Simulation summary

* Rh1 Sn4 [I41/acd], r2SCAN-relaxed structure: HSE06 + Boltzmann transport with a constant mean free path (remark: the same calculation in r2SCAN missed its lab check; a component's sign depends on the scattering that is assumed) ordinary RH (B ∥ a, B → 0, 295 K) 2.25 ×10⁻¹⁰ m³/C, ordinary Hall coefficient R0 in the low-field limit (T = 295 K, H ∥ c, negative for electrons) -2.46 ×10⁻¹⁰ m³/C, directionally averaged low-field Hall coefficient R0 at T = 295 K 0.682 ×10⁻¹⁰ m³/C
* Ca3 Ge4 Ir4 [I-43m], r2SCAN-relaxed structure: LAK + Boltzmann transport with a constant relaxation time (remark: the same calculation in r2SCAN missed its lab check on Hall coefficients for a constant mean free path) initial slope dρ_H/dB of the ordinary Hall resistivity at 295 K (negative if electron-like) -21.3 ×10⁻¹⁰ m³/C
* Pd3 Se2 Tl2 [R-3m], r2SCAN-relaxed structure: PBEsol + Boltzmann transport with a constant mean free path (remark: the same calculation in r2SCAN missed its lab check) ordinary RH (B ∥ a, B → 0, 295 K) 0.303 ×10⁻¹⁰ m³/C, ordinary Hall coefficient R0 in the low-field limit (T = 295 K, H ∥ c, negative for electrons) -2.13 ×10⁻¹⁰ m³/C, directionally averaged low-field Hall coefficient R0 at T = 295 K -0.510 ×10⁻¹⁰ m³/C
* Ge1 Li1 [I41/a], r2SCAN-relaxed structure: r2SCAN with spin–orbit coupling + Boltzmann transport with a constant mean free path (remark: the same calculation in r2SCAN missed its lab check; its Fermi surface is small, so slight doping could change this greatly; a component's sign depends on the scattering that is assumed) ordinary RH (B ∥ a, B → 0, 295 K) -47.4 ×10⁻¹⁰ m³/C, ordinary Hall coefficient R0 in the low-field limit (T = 295 K, H ∥ c, negative for electrons) -50.0 ×10⁻¹⁰ m³/C, directionally averaged low-field Hall coefficient R0 at T = 295 K -48.3 ×10⁻¹⁰ m³/C
* Pd1 Si1 Ti1 [Pnma], r²SCAN meta-GGA geometry, axes labelled c, a, b from longest to shortest: LAK + Boltzmann transport with a constant relaxation time (remark: the same calculation in r2SCAN missed its lab check on Hall coefficients for a constant mean free path; a component's sign depends on the scattering that is assumed) ordinary RH (B ∥ a, B → 0, 295 K) -22.5 ×10⁻¹⁰ m³/C, normal Hall coefficient at 295 K (low field along b, negative for n-type conduction) 56.0 ×10⁻¹⁰ m³/C, ordinary Hall coefficient R0 in the low-field limit (T = 295 K, H ∥ c, negative for electrons) -18.5 ×10⁻¹⁰ m³/C, directionally averaged low-field Hall coefficient R0 at T = 295 K 5.01 ×10⁻¹⁰ m³/C
* C15 Al2Lu, r2SCAN-relaxed structure: PBEsol + Boltzmann transport with a constant mean free path (remark: the same calculation in r2SCAN missed its lab check) initial slope dρ_H/dB of the ordinary Hall resistivity at 295 K (negative if electron-like) 2.59 ×10⁻¹⁰ m³/C
* LaRh3B2 [P6/mmm], r2SCAN structure: r2SCAN + Boltzmann transport with a constant mean free path (remark: this method missed its lab check; so anisotropic that a polycrystal's value can lie far from the mean) ordinary RH (B ∥ a, B → 0, 295 K) 2.27 ×10⁻¹⁰ m³/C, ordinary Hall coefficient R0 in the low-field limit (T = 295 K, H ∥ c, negative for electrons) 6.58 ×10⁻¹⁰ m³/C, directionally averaged low-field Hall coefficient R0 at T = 295 K 3.71 ×10⁻¹⁰ m³/C
* As1 In1 Pt5 [P4/mmm], r2SCAN-relaxed structure: PBEsol + Boltzmann transport with a constant relaxation time (remark: the same calculation in r2SCAN missed its lab check on Hall coefficients for a constant mean free path; a component's sign depends on the scattering that is assumed) ordinary RH (B ∥ a, B → 0, 295 K) 13.1 ×10⁻¹⁰ m³/C, ordinary Hall coefficient R0 in the low-field limit (T = 295 K, H ∥ c, negative for electrons) 4.20 ×10⁻¹⁰ m³/C, directionally averaged low-field Hall coefficient R0 at T = 295 K 10.2 ×10⁻¹⁰ m³/C
* SrPb [Cmcm], r2SCAN structure, axes c < a < b: r2SCAN with spin–orbit coupling + Boltzmann transport with a constant mean free path (remark: the same calculation in r2SCAN missed its lab check; a component's sign depends on the scattering that is assumed; so anisotropic that a polycrystal's value can lie far from the mean) ordinary RH (B ∥ a, B → 0, 295 K) -22.6 ×10⁻¹⁰ m³/C, normal Hall coefficient at 295 K (low field along b, negative for n-type conduction) 2.95 ×10⁻¹⁰ m³/C, ordinary Hall coefficient R0 in the low-field limit (T = 295 K, H ∥ c, negative for electrons) -10.7 ×10⁻¹⁰ m³/C, directionally averaged low-field Hall coefficient R0 at T = 295 K -10.1 ×10⁻¹⁰ m³/C
* P1 Pt1 Y1 [P-6m2], r2SCAN-relaxed structure: r2SCAN + Boltzmann transport with a constant relaxation time (remark: this method missed its lab check on Hall coefficients for a constant mean free path; a component's sign depends on the scattering that is assumed) ordinary RH (B ∥ a, B → 0, 295 K) 0.232 ×10⁻¹⁰ m³/C, ordinary Hall coefficient R0 in the low-field limit (T = 295 K, H ∥ c, negative for electrons) 15.0 ×10⁻¹⁰ m³/C, directionally averaged low-field Hall coefficient R0 at T = 295 K 5.17 ×10⁻¹⁰ m³/C
* CsCl-type LuAu, r2SCAN-relaxed structure: PBEsol + Boltzmann transport with a constant mean free path (remark: the same calculation in r2SCAN missed its lab check) initial slope dρ_H/dB of the ordinary Hall resistivity at 295 K (negative if electron-like) 0.682 ×10⁻¹⁰ m³/C
* Cu4 Rb1 Se3 [P4/mmm], r2SCAN-relaxed structure: PBEsol + Boltzmann transport with a constant relaxation time (remark: the same calculation in r2SCAN missed its lab check on Hall coefficients for a constant mean free path; so anisotropic that a polycrystal's value can lie far from the mean) ordinary RH (B ∥ a, B → 0, 295 K) 13.6 ×10⁻¹⁰ m³/C, ordinary Hall coefficient R0 in the low-field limit (T = 295 K, H ∥ c, negative for electrons) 2.65 ×10⁻¹⁰ m³/C, directionally averaged low-field Hall coefficient R0 at T = 295 K 9.95 ×10⁻¹⁰ m³/C
* Pt2Mo-type VNi2 [Immm], axes a < b < c: RPBE + Boltzmann transport with electron-phonon scattering (remark: the same calculation in r2SCAN missed its lab check on Hall coefficients for a constant mean free path; so anisotropic that a polycrystal's value can lie far from the mean) ordinary RH (B ∥ a, B → 0, 295 K) 1.54 ×10⁻¹⁰ m³/C, normal Hall coefficient at 295 K (low field along b, negative for n-type conduction) 0.586 ×10⁻¹⁰ m³/C, ordinary Hall coefficient R0 in the low-field limit (T = 295 K, H ∥ c, negative for electrons) 1.72 ×10⁻¹⁰ m³/C, directionally averaged low-field Hall coefficient R0 at T = 295 K 1.28 ×10⁻¹⁰ m³/C, Hall mobility μH limited by electron-phonon scattering (T = 295 K, from orientationally averaged quantities) 7.7 cm²/(V s)
* C11b Zr2Pd, r2SCAN-relaxed structure: r2SCAN with spin–orbit coupling + Boltzmann transport with a constant relaxation time (remark: the same calculation in r2SCAN missed its lab check on Hall coefficients for a constant mean free path) ordinary RH (B ∥ a, B → 0, 295 K) 1.91 ×10⁻¹⁰ m³/C, ordinary Hall coefficient R0 in the low-field limit (T = 295 K, H ∥ c, negative for electrons) -2.26 ×10⁻¹⁰ m³/C, directionally averaged low-field Hall coefficient R0 at T = 295 K 0.524 ×10⁻¹⁰ m³/C
* full-Heusler Ni2ZrGa, r2SCAN-relaxed structure: HSE06 + Boltzmann transport with a constant relaxation time (remark: the same calculation in r2SCAN missed its lab check on Hall coefficients for a constant mean free path; the lattice has imaginary phonons at 295 K in one or more functionals; the mean Hall coefficient's sign depends on the scattering that is assumed) initial slope dρ_H/dB of the ordinary Hall resistivity at 295 K (negative if electron-like) 0.706 ×10⁻¹⁰ m³/C
* Pd1 Y1 Zn1 [Pnma], r²SCAN meta-GGA geometry, axes labelled c, a, b from longest to shortest: HSE06 + Boltzmann transport with a constant mean free path (remark: the same calculation in r2SCAN missed its lab check; so anisotropic that a polycrystal's value can lie far from the mean) ordinary RH (B ∥ a, B → 0, 295 K) 2.03 ×10⁻¹⁰ m³/C, normal Hall coefficient at 295 K (low field along b, negative for n-type conduction) 2.01 ×10⁻¹⁰ m³/C, ordinary Hall coefficient R0 in the low-field limit (T = 295 K, H ∥ c, negative for electrons) 2.59 ×10⁻¹⁰ m³/C, directionally averaged low-field Hall coefficient R0 at T = 295 K 2.21 ×10⁻¹⁰ m³/C
* L12 LaTl3 [Pm-3m], r2SCAN-relaxed structure: PBEsol + Boltzmann transport with a constant mean free path (remark: the same calculation in r2SCAN missed its lab check; the mean Hall coefficient's sign depends on the scattering that is assumed) initial slope dρ_H/dB of the ordinary Hall resistivity at 295 K (negative if electron-like) 1.06 ×10⁻¹⁰ m³/C
* La2Ni3 [Cmce], r2SCAN structure, axes a < c < b: r2SCAN with spin–orbit coupling + Boltzmann transport with a constant mean free path (remark: the same calculation in r2SCAN missed its lab check; the mean Hall coefficient's sign depends on the scattering that is assumed) ordinary RH (B ∥ a, B → 0, 295 K) -0.448 ×10⁻¹⁰ m³/C, normal Hall coefficient at 295 K (low field along b, negative for n-type conduction) 1.72 ×10⁻¹⁰ m³/C, ordinary Hall coefficient R0 in the low-field limit (T = 295 K, H ∥ c, negative for electrons) -3.23 ×10⁻¹⁰ m³/C, directionally averaged low-field Hall coefficient R0 at T = 295 K -0.652 ×10⁻¹⁰ m³/C
* C14 MgIr2, r2SCAN-relaxed structure: PBEsol + Boltzmann transport with a constant mean free path (remark: the same calculation in r2SCAN missed its lab check) ordinary RH (B ∥ a, B → 0, 295 K) 2.60 ×10⁻¹⁰ m³/C, ordinary Hall coefficient R0 in the low-field limit (T = 295 K, H ∥ c, negative for electrons) 2.31 ×10⁻¹⁰ m³/C, directionally averaged low-field Hall coefficient R0 at T = 295 K 2.50 ×10⁻¹⁰ m³/C
* α-gold monoselenide, r2SCAN-relaxed structure, b < c < a: r2SCAN with spin–orbit coupling + Boltzmann transport with a constant mean free path (remark: the same calculation in r2SCAN missed its lab check; without dispersion, so weakly bound layers or chains may lie too far apart; a component's sign depends on the scattering that is assumed; so anisotropic that a polycrystal's value can lie far from the mean; numerically unsure, as it hardly conducts in one direction) directionally averaged low-field Hall coefficient R0 at T = 295 K -13.1 ×10⁻¹⁰ m³/C
* LiPdIn2 [Fm-3m], r2SCAN structure: PBEsol + Boltzmann transport with a constant mean free path (remark: the same calculation in r2SCAN missed its lab check) initial slope dρ_H/dB of the ordinary Hall resistivity at 295 K (negative if electron-like) 0.598 ×10⁻¹⁰ m³/C
* Ga1 Sn3 Zr5 [P63/mcm], r2SCAN-relaxed structure: PBEsol + Boltzmann transport with a constant relaxation time (remark: the same calculation in r2SCAN missed its lab check on Hall coefficients for a constant mean free path; the mean Hall coefficient's sign depends on the scattering that is assumed; may not be converged; so anisotropic that a polycrystal's value can lie far from the mean) ordinary RH (B ∥ a, B → 0, 295 K) -0.239 ×10⁻¹⁰ m³/C, ordinary Hall coefficient R0 in the low-field limit (T = 295 K, H ∥ c, negative for electrons) 8.00 ×10⁻¹⁰ m³/C, directionally averaged low-field Hall coefficient R0 at T = 295 K 2.51 ×10⁻¹⁰ m³/C
* La1 Rh2 Si2 [I4/mmm], r2SCAN-relaxed structure: LAK + Boltzmann transport with a constant mean free path (remark: the same calculation in r2SCAN missed its lab check; a component's sign depends on the scattering that is assumed) ordinary RH (B ∥ a, B → 0, 295 K) 3.23 ×10⁻¹⁰ m³/C, ordinary Hall coefficient R0 in the low-field limit (T = 295 K, H ∥ c, negative for electrons) -4.43 ×10⁻¹⁰ m³/C, directionally averaged low-field Hall coefficient R0 at T = 295 K 0.675 ×10⁻¹⁰ m³/C
* LiCu2Sn [P63/mmc], r2SCAN structure: r2SCAN + Boltzmann transport with a constant relaxation time (remark: this method missed its lab check on Hall coefficients for a constant mean free path) ordinary RH (B ∥ a, B → 0, 295 K) 1.59 ×10⁻¹⁰ m³/C, ordinary Hall coefficient R0 in the low-field limit (T = 295 K, H ∥ c, negative for electrons) 4.30 ×10⁻¹⁰ m³/C, directionally averaged low-field Hall coefficient R0 at T = 295 K 2.49 ×10⁻¹⁰ m³/C